Simulation summary

## a free-standing (101) film of 6 cation layers cut from polar orthorhombic (Pca21) ZrO2, polar axis c, with 3 H2O taken up on each face and 1 × (H⁺ taken off on the positive face and H⁺ added on the negative face) per 37 Å² cell
one-shot HSE06 on r2SCAN+rVV10 orbitals and geometries results
remark: not checked against measurements; sensitive to the arrangement of H; the k-mesh can miss a band edge
ionization energy (IE) of the surface toward which the polarization points: 6.30 eV
E_vac − E_CBM at the positive polar face: 0.88 eV
χ (P⁻ surface): 1.21 eV

## a free-standing (211) film of 5 cation layers cut from antipolar orthorhombic (Pbca) Hf0.5Zr0.5O2, indexed on a 10.0 × 5.2 × 5.1 Å cell, Hf and Zr in alternate planes, with 4 × (O replaced by NH) on each face per 90 Å² cell
r2SCAN+rVV10 results
remark: not checked against measurements; sensitive to the arrangement of H; the k-mesh can miss a band edge
surface ionization potential on the side where the vacuum level lies higher: 5.82 eV
E_vac − E_VBM at the surface with the lower E_vac: 5.78 eV
higher-vacuum-level-side electron affinity: 2.09 eV
electron affinity relative to the lower of the film's two vacuum levels: 2.05 eV
calculated Eg (counting any surface states): 3.73 eV

## a free-standing (100) film of 6 cation layers cut from polar orthorhombic (Pca21) HfO2, polar axis c, 1×2 cell, bare, doped with 1 N for O and 1 F for O per 51 Å² cell, dopants in the middle layers
r2SCAN+rVV10 results
remark: not checked against measurements; the doped film is only metastable; the k-mesh can miss a band edge
surface ionization potential on the side where the vacuum level lies higher: 7.66 eV
E_vac − E_VBM at the surface with the lower E_vac: 7.54 eV
higher-vacuum-level-side electron affinity: 3.50 eV
electron affinity relative to the lower of the film's two vacuum levels: 3.38 eV
calculated Eg (counting any surface states): 4.16 eV